## LuOBr (P4/nmm)
G0W0 with spin-orbit coupling results
computed band gap: 6.37 eV

## Pm$_{2}$SiO$_{4}$Se (Pbcm)
HSE06 results
remark: 4f levels left out
computed band gap: 3.65 eV